Computed values

At the r²SCAN level, 4H-SiC (space group P6₃mc) in which V replaces 2.78% of the C atoms (1.3×10²¹ cm⁻³) (supercell with periodic neutral dopants, hexagonal site, 4 nearest-neighbour Si, lattice vectors of the undoped host (r2SCAN), site symmetry m, scalar-relativistic (no SOC)) (remark: not checked against measurements; another form is close in energy, and other methods may prefer it) shows a computed mean energy of the second-lowest minority-spin V d level in the gap (above the valence band edge) of 1.80 eV, a computed bottom of the second-lowest minority-spin V d level in the gap (above the valence band edge) of 1.72 eV, a computed top of the second-lowest minority-spin V d level in the gap (above the valence band edge) of 1.85 eV, a filling of the second-lowest minority-spin V d level in the gap of 100 % and a share on V of the second-lowest minority-spin V d level in the gap of 59 %.